DFT results

With revTPSS, we obtain for MoWPt<sub>4</sub>Si<sub>6</sub> in Pm (remark: doubtful: it includes the strain energy of another functional's geometry) an E<sub>mix</sub> (ref. MoPt<sub>2</sub>Si<sub>3</sub> and WPt<sub>2</sub>Si<sub>3</sub>, both Pmc21) of -0.409 meV per atom.